Calculated properties

r2SCAN meta-GGA gives a Sr substitutional on La in Ga<sub>4</sub>Rh<sub>3</sub>IrLa<sub>2</sub> in C222 (1 of 6 replaced) an a-axis lattice constant of 6.101 Å, a unit-cell parameter b of 6.106 Å, a c-axis lattice parameter of 10.13 Å, a ⟨d<sub>NN</sub>⟩ (dopant site, 18-fold coordination) of 3.386 Å and a volume change per atom of 0.332 %. DFT (PBEsol) gives the GaCuZr (1 0 0) surface in Pnma (12.9 Å thick layer) a surface energy σ of 2.19 J/m2. r²SCAN+D3(BJ) gives a Hf substitutional on Bi in BiScSb<sub>2</sub>Te<sub>6</sub> in R3m (1 of 4 replaced) an a-axis lattice constant of 4.243 Å, a c-axis lattice parameter of 62.14 Å, a ⟨d<sub>NN</sub>⟩ (dopant site, 6-fold coordination) of 2.945 Å and a volume change per atom of -0.947 %. TASK gives a two-dimensional (2D) nanosheet of Sn<sub>2</sub>TeSe<sub>6</sub> in C2/m (2-layer-thick film) an ionization potential (IP) of 5.65 eV. HSE06 hybrid DFT predicts that the (100) surface of CsRbSb2S4 in C2 (15.8 Å film) has a mean NN distance of 2.639 Å, a film thickness measured between the outermost atomic centers of 14.27 Å and a separation of the closest pair of atoms of 2.390 Å. OFR2 predicts that a Ge substitutional on Si (next to 5 Si, 4 V and 1 W) in W<sub>2</sub>V<sub>2</sub>TaSi<sub>10</sub> in I4/mmm (10% Ge doping) has a density of states N(E) averaged over approximately E<sub>F</sub> ± 0.4 eV of 0.281 states/eV per atom. r2SCAN meta-GGA gives the RaAs<sub>2</sub>O<sub>6</sub> (10-11) surface in P-31m (10.4 Å thick layer) a surface energy σ of 0.57 J/m2. r2SCAN meta-GGA predicts that the (110) surface of RuIr4 in I4/m (8.5 Å film) has a computed band gap E<sub>g</sub> of 0.00 eV.